Nb₂CN (P6̄m2) by DFT (r2SCAN) => length of lattice vector a 3.004 Å, length of lattice vector c 17.19 Å
ZnCu₂CaBa₂O₆ (P4/mmm) by DFT (r2SCAN) => length of lattice vector a 3.856 Å, length of lattice vector c 12.48 Å
TiV3 (P4/nmm) by DFT (r2SCAN) => length of lattice vector a 3.009 Å, length of lattice vector c 12.59 Å, density 5.845 g/cm³, average distance from each atom to its closest neighbor 2.600 Å, shortest interatomic contact 2.547 Å
Al₄GaB₃P₈ (Cm), Si-on-P substitution (SiP) (site 6 of 6), 12.5% Si substitution by DFT (r2SCAN) => length of lattice vector a 12.73 Å, lattice parameter b 7.241 Å, length of lattice vector c 6.257 Å, average distance from the dopant site to its 4 nearest neighbors 2.240 Å, volume change per atom 0.428 %
Pd₃Ca₂Si (R3̄m), Ge-on-Si substitution (GeSi), 25% Ge substitution by DFT (r2SCAN) => length of lattice vector a 5.605 Å, length of lattice vector c 12.11 Å, average distance from the dopant site to its 6 nearest neighbors 2.647 Å, volume change per atom 0.707 %
Cu₂HPS₄ (P1) by DFT (PBEsol) => length of lattice vector a 4.975 Å, lattice parameter b 5.077 Å, length of lattice vector c 6.202 Å, density 3.685 g/cm³, average distance from each atom to its closest neighbor 1.936 Å, mean interatomic distance between copper and its 4 nearest neighbouring atoms 2.266 Å
RuNi3Al4 (Cmmm), Ir substituting for Ru, 1 in 4 by DFT (r2SCAN) => length of lattice vector a 5.674 Å, lattice parameter b 8.317 Å, length of lattice vector c 4.138 Å, average distance from the dopant site to its 14 nearest neighbors 2.681 Å, volume change per atom 0.219 %
stishovite (silica) (P4₂/mnm), Li-on-Si substitution (LiSi), substitution level 1/8 by DFT (r2SCAN) => length of lattice vector a 4.214 Å, length of lattice vector c 2.694 Å, average distance from the dopant site to its 6 nearest neighbors 1.907 Å, volume change per atom 2.291 %